{"compound": "monoclinic IrSnTi", "space_group": "Cm", "method": "r2SCAN", "closest Ti–Ir contact distance [Å]": 2.58, "closest Ir–Sn contact distance [Å]": 2.63}
{"compound": "monoclinic BaSe6Zr3", "space_group": "P2_1/m", "method": "r²SCAN+rVV10", "calculated band gap [eV]": 0.00}